DFT results

Q: What does DFT-HSE06 give for Sn2Ni3Co in #164 (-1.2% biaxial strain in the (0001) plane)?
A: The average volume per atom is 13.1 Å³ per atom.

Q: What does DFT-PBEsol give for K2BaTa2O7 in I4/mmm?
A: The lowest optical-branch frequency at the BZ center (negative for an imaginary mode) is 68.72 cm^-1, the ⟨ε∞⟩ is 4.286, the n_avg (long-wavelength limit, mean over directions) is 2.070 and the Δn (ne − no) is -0.162.